Simulation summary

According to harmonic transition-state theory on optB88-vdW//rev-vdW-DF2, surface decomposition of SiCl2F* to SiClF* + Cl* on the Si termination of tetragonal-phase WSi2(112) (remark: the same calculation in rev-vdW-DF2 missed its lab check on barriers; the saddle has no imaginary mode on a rigid slab; the surface itself rearranges) has a log10 of the forward rate constant in s⁻¹ at 200 °C of 9.7, a log10 of the forward rate constant in s⁻¹ at 300 °C of 10.2, a log10 of the forward rate constant in s⁻¹ at 400 °C of 10.5 and a log10 of the reverse rate constant in s⁻¹ at 300 °C, per site at unit coverages of 8.0.
At the r²SCAN ΔSCF on r²SCAN+rVV10 geometries level, a surface O atom (bonded to 4 La; 2.3 Å below the surface's top heavy atom) of fluorinated hexagonal La2O3(0001), with 15.0 F per nm² (remark: its lab check passed, but had no case like this; one of several forms of this termination; the surface is metastable, as it has a lower form; the substrate's O line converged slowly) shows an O 1s CLS in the initial-state approximation, relative to the substrate peak of -0.16 eV.
At the r2SCAN level, a Ga atom (bonded to 4 O; to 5 O without the defect; 3.27 Å from the defect) at an O vacancy holding one H (charge -1; as H on metal; the missing O was bonded to 2 In and 2 Zn; nearest metals Zn at 1.8 Å, In at 2.1 Å, Zn at 2.1 Å, In at 2.4 Å and Ga at 3.3 Å) in amorphous InGaZnO4 (cooled at 270 K/ps) (remark: such values missed their lab check; a learned potential made the glass; it may ionize in a larger cell; metals trap two of the electrons, and in HSE06 such forms are almost never as stable as charge +1) shows a gallium-71 quadrupolar coupling C_Q of 22.1 MHz and a ηQ of 0.48.
According to LAK on r²SCAN geometries, an O atom (bonded to 1 In and 3 Zn; 2.74 Å from the defect) at interstitial H (charge +1; as a hydroxyl; nearest metals Zn at 2.5 Å, Zn at 2.5 Å, Zn at 2.6 Å, Zn at 2.6 Å and Zn at 2.6 Å) in amorphous indium zinc oxide with an atomic In:Zn ratio of 1:3 (remark: such values missed their lab check; a learned potential made the glass; includes a lasting rearrangement of the glass) has a ¹⁷O QCC (C_Q) of -2.84 MHz.
According to transition-state theory on ωB97M-V//r²SCAN+rVV10, the reaction NH2* + benzaldehyde → N=C7H6* + H2O on amorphous Si3N4 with 4.3 NH2 and 4.3 NH per 100 Å² of surface (1.16 nm² supercell, gas pressure 10 Pa) (remark: r2SCAN+rVV10 missed its lab check on sticking probabilities; its edge-sharing tetrahedra may be unusually reactive; one patch of a glass that a learned potential made; the saddle may be that of another motion; the slab has a lower form; with estimated vibrations) has a log10 of the forward rate constant from the adsorbed state (s⁻¹) at 250 °C of -6.5.
At the r²SCAN-D4/SMD//B3LYP-D4 with no outer waters level, the aqueous conversion of [Hf(HPO4)(H2O)6]²⁺ (dodecahedral, singlet, ligand bound by 2 phosphoryl O, protonated at phosphoryl O) to [Hf(H2PO4)(OH)(H2O)4]²⁺ (pentagonal bipyramidal, singlet, ligand bound by 2 phosphoryl O, protonated at phosphoryl O ×2) (balanced by liquid water; ligand, in any protonation state: phosphate) (remark: not checked against measurements) shows a standard ΔG at 25 °C of 1.1 kJ/mol.
At the r²SCAN on r²SCAN+rVV10 geometries level, a C atom (in C4H10O3P; bonded to 2 H and 2 C; one of 2 alike) of reacted BuPO3H2 (split into C4H10O3P (on Zr) and H (on O)) on ZrO2(-111) (monoclinic, hydroxylated, bridging OH at 4.5 nm⁻²) (surface coverage 0.75 nm⁻²) (remark: other products may be lower) shows an atoms-in-molecules (AIM) charge on C in the ground state of 0.10 e, a net Bader charge of the core-ionized carbon atom, core-hole charge included of -1.04 e, a ΔN_Bader of the adsorbate (core-hole state minus ground state, overestimates charge transfer) of 0.08 and an initial-state C 1s CLS range over like atoms (max − min) of 0.25 eV.
At the r²SCAN+rVV10//rev-vdW-DF2 level, the reaction Ir(acac)* → Ir* + acac* on Al/Ir-terminated IrAl(110) (acac: acetylacetonate) (remark: the same calculation in rev-vdW-DF2 missed its lab check; the saddle is mainly another motion than the bond's breaking) shows a reaction barrier measured from the adsorbed reactant of 1.30 eV.
At the HSE06 on r²SCAN geometries level, the nearest metal to an H on metal at an O vacancy holding one H (charge +1) in amorphous indium zinc oxide with an atomic In:Zn ratio of 5:1 (remark: such values missed their lab check, which had only other elements; a learned potential made the glass) shows a ¹¹⁵In NMR quadrupolar coupling magnitude abs(C_Q), averaged over 4 In sites of 179 MHz, a min abs(C_Q) for ¹¹⁵In over 4 sites where that atom is In of 151 MHz, a largest ¹¹⁵In NMR quadrupolar coupling magnitude C_Q among 4 sites where the atom in question is indium of 203 MHz and a site-to-site variation in the absolute ¹¹⁵In quadrupole coupling constant C_Q (1σ, 4 indium sites) of 26 MHz.
At the scalar-relativistic PBE0 level, a neutral W atom interacting with a neutral Pb atom in vacuum (lowest-energy state found, separate α and β spatial orbitals) (remark: unlike r2SCAN's) shows a net number of unpaired spins at a separation of 1.2 Å of 0.00.
At the r²SCAN on r²SCAN+rVV10 geometries level, one CH4 molecule in phosphosilicate glass with one P to eight Si (modelled as Si32P4O74) (at one cell's bottleneck, in a ring of 9 Si, 1 P and 10 O atoms, centred 2.23 Å from the nearest atom of the undisturbed glass, closest contact H to O 2.01 Å) (remark: not checked against measurements; the glass is a bond-switching model) shows an ETS − E_gas for permeation (TS: highest point of the easiest path through the glass, gas: free-gas reference state) of 1.50 eV and an activation energy for diffusion, from the most stable site to the top of the easiest path through the glass of 1.32 eV.
At the PBE0-D3(BJ)//ωB97X-D3(BJ) level, the gas-phase DEA reaction TiHF3 + e⁻ → TiF3 + H⁻ (remark: not checked against measurements) shows a thermodynamic threshold (T = 0 K) of 1.68 eV.
At the r2SCAN level, a fluorine–tin defect pair (F_i–Sn_Ge) in diamond-cubic Ge (No. 227) (at the measured lattice, charge -1, atom: Sn with 1 F at 2.33 Å and 4 Ge at 2.58 to 2.62 Å, part of the defect) shows a QTAIM atomic charge of Sn in the ground state of 0.59 e.
According to LAK on r²SCAN geometries, an O atom (neighbours Zn at 1.86 Å (which has 4 O), Zn at 1.90 Å (4 O), In at 2.07 Å (5 O); 3.94 Å from the defect) at an O vacancy holding two H (charge 0; as two H on metals; the missing O was bonded to 1 In, 1 Ga and 2 Zn; nearest metals Zn at 1.9 Å, Ga at 1.9 Å, Zn at 2.2 Å, In at 2.8 Å and Ga at 3.4 Å) in amorphous oxide with a metal composition of In:Ga:Zn = 3:1:2 (remark: such values missed their lab check; a learned potential made the glass) has a ¹⁷O QCC (C_Q) of 5.59 MHz and a ηQ of 0.08.
According to RPBE + defect scattering theory, platinum-site aluminum in PtSi (No. 62) (remark: not checked against measurements; the crystal distorts easily, so it may depend on the cell) has a direction-averaged residual resistivity per atomic percent in the dilute limit of 35.2 μΩ cm per at.%.
At the r²SCAN+rVV10 level, a 4-layer stack of InSe in AbbA CaaC AccA CaaC stacking (atomic planes listed from the bottom, A/B/C for anions and a/b/c for cations) (remark: not checked against measurements) shows a valence-band maximum (VBM) energy referenced to the upper vacuum level, at a fraction 0.11 of the path from Γ to K of -5.740 eV, a fraction of the VBM state localized on layer 1 from the bottom of 16 %, a fraction of the VBM state localized on layer 2 from the bottom of 36 %, a fraction of the VBM state localized on layer 3 from the bottom of 34 %, a fraction of the VBM state localized on layer 4 from the bottom of 14 % and a CBM at Γ vs. vacuum (top surface) of -4.543 eV.